At the PBE+D3(BJ) level, a 2D sheet of BiTeCl (space group P6$_{3}$mc, no. 186) (number of layers: 2) (remark: doubtful) shows an ionisation energy of 6.85 eV.